According to r²SCAN+rVV10//rev-vdW-DF2, the reaction CO* → C* + O* on Si-terminated NiSi2(111) precovered with 15.6 Si per nm² (1.15 nm² cell) (remark: the same calculation in rev-vdW-DF2 missed its lab check on clean surfaces' barriers; the barrier may be too high, as the path starts above the reactants' lowest state; the surface itself rearranges) has an activation barrier relative to the adsorbed reactant of 0.89 eV and an ETS relative to the gas-phase reactant of 0.77 eV.

According to r²SCAN+rVV10//rev-vdW-DF2, the reaction SiH3CH3* → CH3* + SiH3* on Si-terminated Mo3Si(110) precovered with 7.4 CH3 per nm² (1.35 nm² cell) (remark: the same calculation in rev-vdW-DF2 missed its lab check on clean surfaces' barriers; the layer rearranges into a higher form than its reference, and a lower one may exist; the layer has a lower arrangement that the search missed) has an activation barrier relative to the adsorbed reactant of 0.90 eV.

According to rev-vdW-DF2, the reaction Hf(cyclo[CCHCHCHCH])(CH3)2(Cp)* → Hf(CH3)2(Cp)* + cyclo[CCHCHCHCH]* on Hf/N-terminated HfN(100) (remark: this method missed its lab check; a much lower path may exist) has an activation barrier relative to the adsorbed reactant of 2.39 eV.

At the rev-vdW-DF2 level, the reaction Pt(CH2CHCH2)2* → Pt(CH2CHCH2)* + CH2CHCH2* on Si-terminated PtSi(011) (axes b < a < c) precovered with 3.8 N(CH3)2 per nm² (1.58 nm² cell) (remark: this method missed its lab check on clean surfaces' barriers) shows an activation barrier relative to the adsorbed reactant of 0.25 eV and an ETS relative to the gas-phase reactant of -1.58 eV.